Calculated properties

CCSD(T)//ωB97X-D3(BJ) predicts that the reaction SiH₂FI(g) + e⁻ → SiH₂F⁻(g) + I(g) (remark: not checked against measurements) has a thermodynamic threshold (T = 0 K) of 1.79 eV.